crystal  symmetry  system  functional  remark  result
AlCp adsorbed on Al-terminated D023-ZrAl3(110)  -  -  rev-vdW-DF2  this method missed its lab check on binding energies  harmonic free energy of adsorption at 10 Pa (200 °C) -0.57 eV; harmonic free energy of adsorption at 10 Pa (300 °C) -0.33 eV; harmonic free energy of adsorption at 10 Pa (400 °C) -0.09 eV
bare MgO(100)  -  ligand transfer O* + NbCl5 → O-NbCl4* + Cl*, which hands Cl to a top Mg atom (originally bonded to 5 O), 1.41 nm² cell  RPBE//r2SCAN+rVV10  not checked against measurements; a higher saddle may lie on the way; the ligand ends on another atom; the saddle may be that of another motion  activation barrier (from the adsorbed state) 1.13 eV; transition-state energy (relative to the separated reactants) 0.12 eV; reverse barrier 0.03 eV
rhombohedral perovskite LaAlO₃  -  carbon dopant on a lanthanum site (C_La)  DFT-HSE06  a charge may not be stable; this method missed its lab check  lowest stable charge -3 e
product complex of the gas-phase abstraction Pt(acac)2 + O → Pt(CH3C(O)CHC(CH2)O)(acac) + OH  -  triplet; acac: acetylacetonate  PW6B95-D3(BJ)//ωB97X-D3(BJ)  not checked against measurements  enthalpy at 298 K relative to the separated reactants -120.1 kJ/mol
(1̄11) surface of monoclinic ZrO₂, hydroxylated with 4.5 bridging OH per nm²  -  reaction O-H* + Zr(NEt2)4 → O-Zr(NEt2)3* + HNEt2 (first ligand exchange), 1.33 nm² cell  HSE06-D3(BJ)//r2SCAN+rVV10  r2SCAN+rVV10 missed its lab check on barriers; a barrierless path may exist; includes a rearrangement after desorption  overall barrier (largest rise from any state to a later one, desorption included) 0.20 eV
the aqueous cleavage of the Si-O bond of SiF3-OSn(OH)3 (a cluster model of a silicate of Sn) by HF  -  3 further explicit waters, etchant at 1 mol/L, associative path  PBE0-D3(BJ)/SMD//B3LYP-D4  this method missed its lab check; the change with temperature is unreliable; the metal has fewer neighbors than in many solids, so may react far more easily than its film; the metal may hold too few waters; forms with a further bridge, which can be much lower, were left out  log10 of the Eyring rate per bond in s⁻¹ (80 °C, 1 mol/L of etchant) 8.8
amorphous LaAlO₃ with one added Sn atom  -  charge 0, mean over cells' lowest sites  DD-PBE0 on r2SCAN geometries  not checked against measurements; a learned potential made the glass  solution energy (against a free Sn atom) -0.46 eV
clean (111) surface of copper  -  Co atom (bonded to 4 C, and to 3 Cu of the surface; one of 2 alike) of intact adsorbed dicobalt hexacarbonyl tert-butylacetylene, coverage 0.67 per nm²  r2SCAN ΔSCF on r2SCAN+rVV10 geometries  its lab check passed, but had no case like this; partly dissociated, with a bond stretched by over 18%; its calibration, in a metal, may not carry over; less sure for a transition metal in a compound  core-level Co 2p3/2 binding energy (from the Fermi level, calibrated to one measured line) 779.38 eV
hydroxylated α-Al2O3(0001), with 15.3 bridging OH per nm²  -  band of the bend of CH bonded to two C (mixed with the C-C stretch of CH bonded to two C; the 4th highest in wavenumber of 9 such; one mode per cell) at the reacting site after the step O-H* + SiPh(OMe)3 → O-SiPh(OMe)2* + MeOH, 1.4 nm² cell  r2SCAN+rVV10  not checked against measurements; the product may have lower forms  infrared intensity (per cell, field normal to the surface) 4.2 km/mol
zinc-blende GaSb  -  beryllium dopant on a gallium site neighboring hydrogen in an interstitial position (Be_Ga–Hᵢ), in its lowest form at each charge  DD-r2SCAN  not checked against measurements  relaxation volume (charge 0) -1.5 Å³; slope of the formation energy with tensile biaxial strain in the (001) plane (charge 0) 6 meV/%; slope of the formation energy with tensile strain under uniaxial stress along [110] (charge 0, minimum over orientations) -4 meV/%; slope of the formation energy with tensile strain under uniaxial stress along [110] (charge 0, maximum over orientations) 10 meV/%
bulk crystalline LaCl₃  P63/m  etch reaction LaCl3(s) + 3 CH3COOH(g) → La(CH3COO)3(g) + 3 HCl(g)  RPBE//r2SCAN+rVV10  only r2SCAN+rVV10 has a lab check's verdict  overall reaction energy per atom removed 1.41 eV
non-crystalline InGaZnO₄ formed by cooling at 3 kelvin per picosecond  -  Ga atom (bonded to 4 O; 2.74 Å from the defect) at an O vacancy (charge +2; the missing O was bonded to 3 Ga; nearest metals Ga at 1.6 Å, Ga at 2.1 Å, Ga at 2.7 Å, Ga at 2.7 Å and In at 3.2 Å)  HSE06 on r2SCAN geometries  such values missed their lab check; a learned potential made the glass; includes a lasting rearrangement of the glass  quadrupole coupling C_Q of ⁷¹Ga 21.8 MHz
dissociation of adsorbed CH₃CH(CH₃)OH into adsorbed CH₃C(CH₃)OH and H on N(CH₃)₂-precovered Mo(110) (4.5 N(CH₃)₂ per nm²)  -  1.12 nm² cell  optB88-vdW//rev-vdW-DF2  the same calculation in rev-vdW-DF2 missed its lab check on clean surfaces' barriers; the layer rearranges into a higher form than its reference, and a lower one may exist  activation barrier from the adsorbed reactant 1.83 eV; energy of the transition state relative to the gas-phase reactant 1.37 eV
hydrogenated amorphous SiC with 42 atomic percent hydrogen (simulated as Si₄₀C₄₄H₆₀)  -  reaction Si-H + H2S → Si-SH + H2 of one molecule with one Si-H bond, at one 1.48 Å bond picked as typical, with the attacked Si bonded to 1 H, 1 C and 2 Si, and the leaving H to 1 Si  r2SCAN on r2SCAN+rVV10 geometries  barely checked against measurements; the glass is a bond-switching model; probably about 0.2 eV too low, to judge by coupled cluster on molecules  transition-state energy (relative to the free gas and the empty glass) 2.91 eV; activation barrier (from the molecule's lowest state beside the bond) 2.43 eV
AlAs  F4̄3m  O substituting for As at the Al core of a 90° Shockley partial, Burgers vector 1/6⟨112⟩, line along ⟨110⟩, glide plane (111), core structure: glide set, with the double-period reconstruction, one defect per 16.1 Å of line  DFT-r2SCAN  this method missed its lab check in Si; includes the potential of a charged line, which depends on the cell  binding energy to the dislocation (positive if they attract, Fermi level 0.78 eV above the valence band) 1.47 eV; binding energy to the dislocation (positive if they attract, Fermi level 1.29 eV above the valence band) 1.32 eV
an extra Mo atom in amorphous La2Si2O7  -  charge +2, Fermi level at mid-gap, mean over cells' lowest sites  PBEsol on r2SCAN geometries  not checked against measurements; a learned potential made the glass  solution energy (against bulk Mo) 2.10 eV; solution energy (against a free Mo atom) -5.01 eV
monoclinic Ga₂O₃  -  silicon dopant on a gallium site neighboring a zinc dopant on a gallium site (Si_Ga–Zn_Ga), in its lowest form at each charge  DD-r2SCAN  not checked against measurements  lowest principal value of the elastic dipole (positive if it expands the crystal) (charge 0) -3.9 eV; middle principal value of the elastic dipole (positive if it expands the crystal) (charge 0) -2.5 eV; highest principal value of the elastic dipole (positive if it expands the crystal) (charge 0) -2.0 eV
beta-Si3N4  P63/m  B on Si's site next to Mg on Si's site, charge 0, spin 1/2, about C1 symmetry, nucleus: Si with 4 N at 1.63 to 2.03 Å, 2.74 Å from the atom with the most spin  DFT-HSE06  the isotropic part lacks core polarization  isotropic ²⁹Si hyperfine coupling a -19.1 MHz; axial ²⁹Si hyperfine coupling b (A∥ = a + 2b) -4.63 MHz
single Fe adatom on uncoated TaC(100)  -  -  RPBE  the same calculation in r2SCAN+rVV10 missed its lab check on barriers  hopping diffusion barrier in the easiest direction 0.320 eV
gallium zinc oxide (amorphous, 1 Ga per 5 Zn)  -  Zn atom (bonded to 4 O; 3.80 Å from the defect) at an O vacancy with one H 2.1 Å away (charge -1; as H on metal; the missing O was bonded to 1 Ga and 2 Zn; the metals nearest to the vacant site are Ga at 1.4 Å, Zn at 1.7 Å, Zn at 1.7 Å, Zn at 2.9 Å and Ga at 3.2 Å)  HSE06 on r2SCAN geometries  such values missed their lab check; a learned potential made the glass; metals trap two of the electrons, and in HSE06 such forms are almost never as stable as charge +1  quadrupole coupling C_Q of ⁶⁷Zn 19.9 MHz
surface reaction cyclo[CH₂CH₂CH₂CH₂CH₂](ads) → cyclo[CH₂CH₂CH₂CH₂CH](ads) + H(ads) on Ti₅Si₃(0001) with mixed Si/Ti termination  -  -  RPBE//rev-vdW-DF2  not checked against measurements; the program warned about an electronic state  reaction energy (each species adsorbed separately) -1.78 eV
amorphous In2O3  -  O atom (bonded to 3 In at 2.06 to 2.35 Å), defect-free, quenched sample 5  LAK on r2SCAN geometries  such values missed their lab check; a learned potential made the glass  quadrupole coupling C_Q of ¹⁷O 4.44 MHz
adsorbed CH₃CHCH on the Si-terminated (111) surface of CoSi₂ at a preadsorbed Si coverage of 16.1 atoms nm⁻²  -  1.12 nm² cell  rev-vdW-DF2  -  net Bader charge on the adsorbate -0.64 e; work function change on adsorption -0.55 eV; highest harmonic wavenumber of the adsorbate 3028 cm-1
amorphous 1:3:2 indium-gallium-zinc oxide  -  O atom (bonded to 2 Ga and 1 Zn; 2.93 Å from the defect) at an O vacancy holding one H (charge -1; as H on metal; the missing O was bonded to 2 Ga and 1 Zn; nearest metals Ga at 1.5 Å, Ga at 1.6 Å, Zn at 2.0 Å, Ga at 3.5 Å and Zn at 3.5 Å)  LAK on r2SCAN geometries  such values missed their lab check; a learned potential made the glass; metals trap two of the electrons, and in HSE06 such forms are almost never as stable as charge +1  quadrupole coupling C_Q of ¹⁷O 4.87 MHz
Pb₂ZrTiO₆  R3m  palladium dopant on a titanium site (Pd_Ti)  DFT-HSE06  less sure for a partly filled d or f shell; the host's gap is unsure  transition level above valence band (-2/-4) 2.44 eV; transition level below conduction band (-2/-4) 1.48 eV
Ru(0001) with 0.25 ML of O in hcp hollows, (2×2)  -  band of the umbrella of CH3 bonded to Ru (one mode per cell) at the reacting site after the step InMe3 → InMe2* + Me*, 1.0 nm² cell  r2SCAN+rVV10  not checked against measurements; the product may have lower forms  infrared intensity (per cell, field normal to the surface) 1.7 km/mol
ordered In₀.₅Al₀.₅P  P4̄m2  lead dopant on an aluminum site (Pb_Al)  DFT-HSE06  spin-orbit coupling matters here, and is left out; this method missed its lab check  transition level above valence band (+1/0) 1.46 eV; transition level below conduction band (+1/0) 0.81 eV; transition level above valence band (0/-1) 1.80 eV; transition level below conduction band (0/-1) 0.46 eV
RhCl(PF₃)₂* dissociation into RhCl(PF₃)* and PF₃* on Rh(211) with 7.3 preadsorbed CO per nm²  -  1.78 nm² cell  rev-vdW-DF2  this method missed its lab check on clean surfaces' barriers  energy of the transition state relative to the gas-phase reactant -3.05 eV
near-interface V_O–F defect in the m-HfO₂(001)/a-SiO₂ stack  -  0.6 Å into the amorphous SiO2 from interface 1  HISS  one site in one model; not checked against measurements  passivation reaction energy (negative if exothermic) exchanging atoms with F2 molecules (Fermi level at mid-gap of monoclinic HfO2) -3.97 eV; passivation reaction energy (negative if exothermic) from HF, releasing 1/2 H2 (Fermi level at mid-gap of monoclinic HfO2) -0.93 eV
IrSi  Pnma  silver hopping between interstitial positions, axes b < a < c  DFT-r2SCAN  -  Bader charge of Ag (at the transition state) -0.59 e; magnetic moment of Ag (at the transition state) 0 μB; relaxation volume (at the transition state) 21.7 Å³; shortest Ag-Si distance (at the transition state) 2.28 Å; shortest Ag-Ir distance (at the transition state) 2.60 Å
the gas-phase ligand exchange MoF5 + SiH(CH3)3 → MoHF4 + SiF(CH3)3  -  -  transition-state theory with Eckart tunneling on ωB97M-V//ωB97X-D3(BJ) (ωB97X-V for some structures)  not checked against measurements  log10 of the reaction probability per collision (100 °C, high-pressure limit) -7.3; log10 of the reaction probability per collision (200 °C, high-pressure limit) -7.0; log10 of the reaction probability per collision (300 °C, high-pressure limit) -6.8; log10 of the reaction probability per collision (400 °C, high-pressure limit) -6.7
alpha-quartz SiO2  P3221  As on Si's site next to Zr on Si's site, net spin 0 μB at charge +1 and 1 μB at charge 0  DFT-r2SCAN  one charge is never the lowest (negative U)  mass-weighted displacement ΔQ between the charge states (+1/0) 7.60 amu^½ Å; largest displacement of an atom between the charge states (+1/0) 0.74 Å